r2SCAN meta-GGA predicts that magnesium carbodiimide (space group P63/mmc, no. 194) has a frequency of the lowest Γ-point optical mode (negative values denote imaginary frequencies) of 34.57 cm^-1, a mean κ_lat (T = 300 K) of 24.46 W/m-K, a basal-plane (⊥ c) lattice thermal conductivity at T = 300 K of 24.21 W/m-K, a c-axis lattice thermal conductivity at 300 K of 24.98 W/m-K and an average lattice thermal conductivity of the isotopically pure crystal at 300 K of 25.26 W/m-K.
r2SCAN+rVV10 gives Sn2Pb2S2TeSe (space group Pm, no. 6) a frequency of the lowest Γ-point optical mode (negative values denote imaginary frequencies) of 26.43 cm^-1.